Computed values

Task: estimate the r²SCAN result for the 11 O atoms (those within 4 Å of the defect) at an O vacancy (charge +2; the missing O was bonded to 4 In; nearest metals In at 2.1 Å, In at 2.5 Å, In at 2.6 Å, In at 2.7 Å and Zn at 3.6 Å) in a-In–Ga–Zn–O with cation ratio In:Ga:Zn = 2:1:1 (remark: not checked against measurements; a learned potential made the glass; without the cell's charged background, about 0.2 eV higher per unit of positive charge).
Answer: mean initial-state O 1s binding-energy shift (relative to the same atoms without the defect) 0.30 eV

Q: What does r²SCAN give for the 13 O atoms (those within 4 Å of the defect) at an O vacancy (charge 0; the missing O was bonded to 3 In; nearest metals In at 1.8 Å, In at 1.9 Å, In at 2.3 Å, Ga at 3.2 Å and Zn at 3.6 Å) in reduced-density amorphous InGaZnO4 (ρ = 4.75 g cm⁻³) (remark: not checked against measurements; a learned potential made the glass)?
A: The mean initial-state O 1s binding-energy shift (relative to the same atoms without the defect) is 0.06 eV.

Q: What does r²SCAN give for the 12 non-hydroxyl O atoms (those within 4 Å of the defect) at interstitial H (charge -1; as a hydroxyl; nearest metals In at 2.6 Å, In at 2.8 Å, In at 2.9 Å, Ga at 3.0 Å and In at 3.1 Å) in amorphous In-Ga-Zn oxide (In:Ga:Zn = 2:2:1) (remark: not checked against measurements; a learned potential made the glass; the structure isn't a minimum in HSE06; metals trap two of the electrons, and in HSE06 such forms are almost never as stable as charge +1; includes a lasting rearrangement of the glass; without the cell's charged background, about 0.2 eV higher per unit of positive charge)?
A: The mean initial-state O 1s binding-energy shift (relative to the same atoms without the defect) is 0.04 eV.

Q: What does r²SCAN give for the 14 non-hydroxyl O atoms (those within 4 Å of the defect) at an O vacancy holding two H (charge +2; as one H on metal and a hydroxyl; the missing O was bonded to 2 In and 1 Ga; nearest metals Ga at 1.8 Å, In at 2.2 Å, In at 2.4 Å, Ga at 3.4 Å and Zn at 3.5 Å) in a-In–Ga–Zn–O with cation ratio In:Ga:Zn = 3:1:2 (remark: not checked against measurements; a learned potential made the glass; without the cell's charged background, about 0.2 eV higher per unit of positive charge)?
A: The mean initial-state O 1s binding-energy shift (relative to the same atoms without the defect) is 0.19 eV.

Q: What does PBEsol on HSE06 geometries give for the model's 13 O atoms bonded to two Al and one Ga in the amorphous Al2O3 in a stack of Al2O3/GaN(0001) (remark: atoms' shifts narrowly missed their lab check; one small model of the interface; the glass has partly ordered)?
A: The mean initial-state O 1s binding-energy shift (relative to the mean line inside the amorphous Al2O3) is 0.03 eV, the lowest initial-state O 1s binding-energy shift (relative to the mean line inside the amorphous Al2O3) is -0.42 eV and the highest initial-state O 1s binding-energy shift (relative to the mean line inside the amorphous Al2O3) is 0.68 eV.